DFT results

Zn₄Pd₂Ir in No. 139 was studied in r2SCAN, where its absorptive part of the interband relative permittivity at 3 eV equals 12 and its absorptive part of the interband relative permittivity at 5 eV equals 5.0.
Within r2SCAN, ZnVZr₂ in No. 123 is found to have an absorptive part of the interband relative permittivity at 3 eV of 18 and an absorptive part of the interband relative permittivity at 5 eV of 8.8.
Within r2SCAN, LaNiPtAl2 in P4/nmm is found to have an absorptive part of the interband relative permittivity at 3 eV of 8.2 and an absorptive part of the interband relative permittivity at 5 eV of 6.2.
Within r2SCAN, Rh₄MgCa₂Ge₃ in No. 115 is found to have an absorptive part of the interband relative permittivity at 3 eV of 9.4 and an absorptive part of the interband relative permittivity at 5 eV of 5.0.
Within r2SCAN, Pt₂Sc₅As in No. 140 is found to have an absorptive part of the interband relative permittivity at 3 eV of 9.6 and an absorptive part of the interband relative permittivity at 5 eV of 8.8.
Ti₅As₂S in No. 55 was studied in r2SCAN, where its absorptive part of the interband relative permittivity at 0.5 eV equals 87, its absorptive part of the interband relative permittivity at 0.75 eV equals 52, its absorptive part of the interband relative permittivity at 1 eV equals 36, its absorptive part of the interband relative permittivity at 1.25 eV equals 31, its absorptive part of the interband relative permittivity at 1.5 eV equals 32 and its absorptive part of the interband relative permittivity at 2 eV equals 20.
PtRhNiCo in No. 119 was studied in r2SCAN, where its absorptive part of the interband relative permittivity at 3 eV equals 15 and its absorptive part of the interband relative permittivity at 5 eV equals 5.6.
Within r2SCAN, AuPd₈Ge₂ in No. 71 is found to have an absorptive part of the interband relative permittivity at 3 eV of 10 and an absorptive part of the interband relative permittivity at 5 eV of 5.4.
Within r2SCAN, Ni₇P₃ in No. 148 is found to have an absorptive part of the interband relative permittivity at 3 eV of 12 and an absorptive part of the interband relative permittivity at 5 eV of 8.2.
Within r2SCAN, C40 NbGe₂ is found to have an absorptive part of the interband relative permittivity at 0.5 eV of 34, an absorptive part of the interband relative permittivity at 0.75 eV of 22, an absorptive part of the interband relative permittivity at 1 eV of 28, an absorptive part of the interband relative permittivity at 1.25 eV of 22, an absorptive part of the interband relative permittivity at 1.5 eV of 19 and an absorptive part of the interband relative permittivity at 2 eV of 36.
Within r2SCAN, SnIn₂PdBa in No. 107 is found to have an absorptive part of the interband relative permittivity at 3 eV of 11 and an absorptive part of the interband relative permittivity at 5 eV of 5.7.
GaMg₃Ca₂ in No. 8 was studied in r2SCAN, where its absorptive part of the interband relative permittivity at 3 eV equals 5.4 and its absorptive part of the interband relative permittivity at 5 eV equals 3.3.
Zn₅Mg₁₂Ba₂ in No. 166 was studied in r2SCAN, where its absorptive part of the interband relative permittivity at 0.5 eV equals 108, its absorptive part of the interband relative permittivity at 0.75 eV equals 59, its absorptive part of the interband relative permittivity at 1 eV equals 52, its absorptive part of the interband relative permittivity at 1.25 eV equals 44, its absorptive part of the interband relative permittivity at 1.5 eV equals 33 and its absorptive part of the interband relative permittivity at 2 eV equals 19.
Cu₄LaSr in No. 47 was studied in r2SCAN, where its absorptive part of the interband relative permittivity at 3 eV equals 9.1 and its absorptive part of the interband relative permittivity at 5 eV equals 3.7.
InZn₃Sr₃ in No. 63 was studied in r2SCAN, where its absorptive part of the interband relative permittivity at 0.5 eV equals 70, its absorptive part of the interband relative permittivity at 0.75 eV equals 58, its absorptive part of the interband relative permittivity at 1 eV equals 41, its absorptive part of the interband relative permittivity at 1.25 eV equals 27, its absorptive part of the interband relative permittivity at 1.5 eV equals 24 and its absorptive part of the interband relative permittivity at 2 eV equals 12.
Pd₄Ca₃Ge₂ in No. 12 was studied in r2SCAN, where its absorptive part of the interband relative permittivity at 3 eV equals 7.1 and its absorptive part of the interband relative permittivity at 5 eV equals 5.4.
ScIr2Al in Fm-3m was studied in r2SCAN, where its absorptive part of the interband relative permittivity at 3 eV equals 7.8 and its absorptive part of the interband relative permittivity at 5 eV equals 19.
Within r2SCAN, PdRhHfMg in No. 216 is found to have an absorptive part of the interband relative permittivity at 0.5 eV of 104, an absorptive part of the interband relative permittivity at 0.75 eV of 49, an absorptive part of the interband relative permittivity at 1 eV of 17, an absorptive part of the interband relative permittivity at 1.25 eV of 10, an absorptive part of the interband relative permittivity at 1.5 eV of 10 and an absorptive part of the interband relative permittivity at 2 eV of 6.4.
Within r2SCAN, CeRhPbH2 in P63/mmc is found to have an absorptive part of the interband relative permittivity at 3 eV of 12 and an absorptive part of the interband relative permittivity at 5 eV of 7.6.
Within r2SCAN, CuMg₁₄Sb in No. 187 is found to have an absorptive part of the interband relative permittivity at 0.5 eV of 139, an absorptive part of the interband relative permittivity at 0.75 eV of 113, an absorptive part of the interband relative permittivity at 1 eV of 81, an absorptive part of the interband relative permittivity at 1.25 eV of 55, an absorptive part of the interband relative permittivity at 1.5 eV of 36 and an absorptive part of the interband relative permittivity at 2 eV of 17.
CaRh2Sn2 in P4/nmm was studied in r2SCAN, where its absorptive part of the interband relative permittivity at 3 eV equals 7.7 and its absorptive part of the interband relative permittivity at 5 eV equals 5.6.
Al₈Co₄Sr in No. 139 was studied in r2SCAN, where its absorptive part of the interband relative permittivity at 3 eV equals 19 and its absorptive part of the interband relative permittivity at 5 eV equals 11.
Within r2SCAN, AlTiHf₂ in No. 51 is found to have an absorptive part of the interband relative permittivity at 0.5 eV of 53, an absorptive part of the interband relative permittivity at 0.75 eV of 44, an absorptive part of the interband relative permittivity at 1 eV of 42, an absorptive part of the interband relative permittivity at 1.25 eV of 33, an absorptive part of the interband relative permittivity at 1.5 eV of 37 and an absorptive part of the interband relative permittivity at 2 eV of 23.
Within r2SCAN, TiPtZn in P63/mmc is found to have an absorptive part of the interband relative permittivity at 3 eV of 10 and an absorptive part of the interband relative permittivity at 5 eV of 9.2.
Bi₂RhSr in No. 129 was studied in r2SCAN+rVV10, where its absorptive part of the interband relative permittivity at 3 eV equals 5.8 and its absorptive part of the interband relative permittivity at 5 eV equals 6.8.
ZrRhGa4 in Cmcm was studied in r2SCAN, where its absorptive part of the interband relative permittivity at 3 eV equals 22 and its absorptive part of the interband relative permittivity at 5 eV equals 10.
InSb₂Se in No. 11 was studied in r2SCAN+rVV10, where its absorptive part of the interband relative permittivity at 0.5 eV equals 18, its absorptive part of the interband relative permittivity at 0.75 eV equals 24, its absorptive part of the interband relative permittivity at 1 eV equals 16, its absorptive part of the interband relative permittivity at 1.25 eV equals 16, its absorptive part of the interband relative permittivity at 1.5 eV equals 26 and its absorptive part of the interband relative permittivity at 2 eV equals 24.
Within r2SCAN, Sc₂CBi in No. 194 is found to have an absorptive part of the interband relative permittivity at 0.5 eV of 32, an absorptive part of the interband relative permittivity at 0.75 eV of 30, an absorptive part of the interband relative permittivity at 1 eV of 35, an absorptive part of the interband relative permittivity at 1.25 eV of 27, an absorptive part of the interband relative permittivity at 1.5 eV of 10 and an absorptive part of the interband relative permittivity at 2 eV of 14.
Within r2SCAN, La2Rh4GaGe3 in P-4m2 is found to have an absorptive part of the interband relative permittivity at 3 eV of 12 and an absorptive part of the interband relative permittivity at 5 eV of 7.9.
Within r2SCAN, Ga₃In₂Pd in No. 194 is found to have an absorptive part of the interband relative permittivity at 3 eV of 9.5 and an absorptive part of the interband relative permittivity at 5 eV of 4.1.
GaLa₃N in No. 221 was studied in r2SCAN+rVV10, where its absorptive part of the interband relative permittivity at 3 eV equals 7.1 and its absorptive part of the interband relative permittivity at 5 eV equals 8.6.
Ti₆C₃O₂N in No. 12 was studied in r2SCAN, where its absorptive part of the interband relative permittivity at 0.5 eV equals 103, its absorptive part of the interband relative permittivity at 0.75 eV equals 49, its absorptive part of the interband relative permittivity at 1 eV equals 19, its absorptive part of the interband relative permittivity at 1.25 eV equals 14, its absorptive part of the interband relative permittivity at 1.5 eV equals 12 and its absorptive part of the interband relative permittivity at 2 eV equals 5.8.